| Formula | Case | Theory | Remark | ⁷¹Ga quadrupole coupling C_Q (eQV_zz/h) [MHz] |
|---|---|---|---|---|
| a-InGaZnO4 model prepared by cooling at 3 K/ps | Ga atom (bonded to 4 O; 3.78 Å from the defect) at interstitial H (charge -1; as H on metal; nearest metals In at 1.8 Å, Ga at 2.1 Å, Ga at 2.6 Å, Ga at 2.8 Å and Ga at 2.8 Å) | LAK on r2SCAN geometries | such values missed their lab check; a learned potential made the glass; usually not the lowest form at this charge; includes a lasting rearrangement of the glass | 16.6 |